First-principles data

interstitial H near the interface of amorphous SiO2 on monolayer MoS2, 0.4 Å into the monolayer MoS2 from interface 1, bonded to 1 O at charge +1, bonded to 1 S at charge -1 by HSE06+D3(BJ) (remark: one site in one model; includes a wider rearrangement of the stack; its depth differs with its charge; this method missed its lab check) → ε(+1/-1) − E_VBM (monolayer MoS₂) 1.81 eV, thermodynamic (+1/-1) charge-state transition level below the CB minimum of single-layer MoS₂ 0.31 eV, (+1/-1) charge transition level above the VBM of amorphous SiO₂ 4.51 eV, E_CBM(a-SiO₂) − ε(+1/-1) 2.97 eV
S at the O site near the interface of a-HfO₂ on ML MoS₂, 1.4 Å into the amorphous HfO2 from interface 2, at a site bonded to 3 Hf by HSE06+D3(BJ) (remark: one site in one model; one charge is only metastable; includes a wider rearrangement of the stack; this method missed its lab check) → ε(+2/+1) − E_VBM (monolayer MoS₂) 2.69 eV, thermodynamic (+2/+1) charge-state transition level below the CB minimum of single-layer MoS₂ -0.57 eV, (+2/+1) charge transition level above the VBM of amorphous HfO₂ 3.59 eV, E_CBM(a-HfO₂) − ε(+2/+1) 1.96 eV
interstitial H defect in the near-interface region of an amorphous Al₂O₃/monolayer MoS₂ stack, 0.4 Å into the monolayer MoS2 from interface 2, bonded to 1 S at charge +1, bonded to 1 S at charge -1 by HISS (remark: one site in one model; the same calculation in HSE06 missed its lab check) → ε(+1/0) − E_VBM (monolayer MoS₂) 1.54 eV, ε(0/-1) − E_VBM (monolayer MoS₂) 1.89 eV